Calculated properties

At the r²SCAN+rVV10 level, monoclinic Nb2Se (001) on top of hexagonal MoTe2 (0001) (remark: this method failed a lab check: work of separation) shows a work of separation per unit area of 0.54 J/m2. At the DFT-HSE06 level, interfacial Sc_Mo in MoSi2(110)/Si(001) (1.12×10¹⁴/cm²) (remark: another sort of site lies lower; a nearly equal site gives another shift; an idealized interface; the same calculation in r2SCAN failed its lab check) shows an interfacial segregation energy relative to bulk MoSi2 of -1.28 eV and a change in electron barrier height upon doping of -0.17 eV. At the DFT-r2SCAN level, a Co3Ti/a-Al2O3 stack (remark: a learned potential made the glass) shows a work function Φ of the detached electrode of 3.851 eV and a work per unit area to separate the interface without relaxation of 2.229 J/m2. According to r²SCAN+rVV10 with HSE06 band edges, the cubic KH (100)/tetragonal GeO2 (100) heterojunction has a valence-band edge of KH above that of GeO2 of 3.41 eV and a conduction-band edge of KH above that of GeO2 of 4.17 eV.